DFT results

crystal	case	functional	remark	initial-state Bader charge of Si (no core hole) [e]	final-state partial charge on Si from Bader analysis, including the charge of the core hole [e]
dried amorphous SiO2, with strained, exposed Si and 1.4 free OH per nm²	surface Si atom (bonded to 3 O, and to F of the adsorbate; 1.5 Å below the adsorbate-free surface's top heavy atom) beside reacted XeF2 (split into FXe (on O) and F (on Si)), coverage 0.69 per nm²	r2SCAN on r2SCAN+rVV10 geometries	one small patch, and a learned potential made the glass; the surface is metastable, as it has a lower form; other products may be lower	3.25	3.54